According to HSE06, Pt$_{i}$ migration in wurtzite AlN (neutral) (remark: r2SCAN's value in the smaller cell, where this and the later corrections are taken, differs from the larger cell's by 0.23 eV; this method missed its lab check) has a migration barrier (within the (0 0 1) plane) of 1.27 eV.
According to r²SCAN, Ru migration by the interstitial mechanism in TiO2 [I41/amd] (anatase, charge +4, unpaired electrons: 2) has a migration barrier (in all three dimensions) of 1.43 eV.
According to r²SCAN on a learned potential's paths, V$_{O}$ migration in wolframite-type MgWO$_{4}$ (ion charge: -2, path: the easiest) has a migration barrier of 1.26 eV.
According to r²SCAN, the fluorine–vacancy pair moving on the oxygen sublattice in rutile SnO$_{2}$ (+3 charge state) (remark: The guest and the vacancy have formal charges of one sign, so they may repel, and be kept together only by the definition) has a migration barrier (in all three dimensions) of 1.46 eV and a top of the highest hop in which the guest moves of 0.99 eV.
According to RPA+ on r²SCAN's orbitals, N migration by the interstitial mechanism in Ga2O3 (β-phase, charge +1, unpaired electrons: 2) (remark: If the spin changes on the way, to 0 unpaired electrons, the barrier in r2SCAN could be as low as 1.16 eV, or lower if opposite spins part; If the spin changes on the way, to 0 unpaired electrons, the barrier in HSE06 could be as low as 1.17 eV, or lower if opposite spins part; In r2SCAN, in the smaller cell, this record's own spin lies at only 1.11 eV at the highest saddle of the path with 0 unpaired electrons; this method missed its lab check) has a migration barrier (along [0 1 0]) of 1.70 eV.
According to HSE06, Al$_{i}$ migration in diamond-cubic C (+1 charge state) has a migration barrier (in all three dimensions) of 0.58 eV.
At the r²SCAN level, Ca$_{i}$ migration in hexagonal BN (+2 charge state) shows a migration barrier (within the (0 0 1) plane) of 0.40 eV.
At the HSE06 level, Pt$_{i}$ migration in zinc-blende GaAs (neutral) shows a migration barrier (in all three dimensions) of 0.53 eV.
According to RPA+ on r²SCAN's orbitals, V$_{Rb}$ migration in rock-salt RbF (-1 charge state) has a migration barrier (one hop, over the shortest distance, 3.99 Å) of 0.75 eV.
According to r²SCAN, Ta migration by the interstitial mechanism in SiC [F-43m] (3C, charge +4, unpaired electrons: 1) has a migration barrier (in all three dimensions) of 2.41 eV.
According to r²SCAN, Cl migration by the interstitial mechanism in InP [F-43m] (zinc-blende, charge -1) has a migration barrier (in all three dimensions) of 0.90 eV.
According to r²SCAN on a learned potential's paths, V$_{Sr}$ migration in scheelite SrWO$_{4}$ (ion charge: 2, path: the easiest) has a migration barrier of 1.82 eV.
According to r²SCAN, He migration by the interstitial mechanism in CaF2 [Fm-3m] (fluorite-type, charge 0) has a migration barrier (in all three dimensions) of 1.55 eV.
According to HSE06, Br$_{i}$ migration in zinc-blende CdTe (-1 charge state) has a migration barrier (in all three dimensions) of 0.74 eV.
According to CCSD(T) embedded in RPA+, Ru migration by the interstitial mechanism in BAs (zinc-blende, charge 0, unpaired electrons: 2) (remark: The region's orbitals weren't clearly set apart from the rest in both structures, so the two regions may not be alike; The program warned of embedding_open_shell_cut and embedding_orbital_count_uncertain; this method missed its lab check) has a migration barrier (in all three dimensions) of 2.10 eV.
At the HSE06 level, Pt migration by the interstitial mechanism in HfZrO4 [Pc] (ordered ferroelectric, charge 0) shows a migration barrier (along [1 0 0]) of 0.84 eV.
At the CCSD(T) embedded in RPA+ level, P migration by the vacancy mechanism in Si3N4 (β-phase, on N's site, paired with a vacancy of N, charge +1) (remark: At the highest saddle the closed shell isn't the lowest electronic state; this method missed its lab check) shows a migration barrier (along [0 0 1]) of 5.00 eV.
According to HSE06, Ga migration by the vacancy mechanism in GeO2 [P42/mnm] (rutile, on Ge's site, paired with a vacancy of Ge, charge -5) (remark: The guest and the vacancy have formal charges of one sign, so they may repel, and be kept together only by the definition) has a migration barrier (along [1 -1 0]) of 2.68 eV and a top of the highest hop in which the guest moves of 1.79 eV.
According to RPA+ on r²SCAN's orbitals, Cl migration by the vacancy mechanism in MgO (rock-salt, on O's site, paired with a vacancy of O, charge +1) (remark: At the highest saddle the closed shell isn't the lowest electronic state; this method missed its lab check) has a migration barrier (in all three dimensions) of 4.88 eV.
According to HSE06, Hf$_{i}$ migration in wurtzite BeO (+4 charge state) has a migration barrier (within the (0 0 1) plane) of 2.02 eV.
According to r²SCAN, Al$_{i}$ migration in zinc-blende GaSb (+1 charge state) has a migration barrier (in all three dimensions) of 1.75 eV.
According to HSE06, In$_{i}$ migration in zinc-blende GaP (+1 charge state) has a migration barrier (in all three dimensions) of 1.20 eV.
At the HSE06 level, Ar$_{i}$ migration in polar orthorhombic HfO$_{2}$ (neutral) shows a migration barrier (along [1 0 0]) of 1.58 eV.
According to CCSD(T) embedded in RPA+, S migration by the interstitial mechanism in AlAs (zinc-blende, charge -2) (remark: r2SCAN's value in the smaller cell, where this and the later corrections are taken, differs from the larger cell's by 0.24 eV) has a migration barrier (in all three dimensions) of 1.42 eV.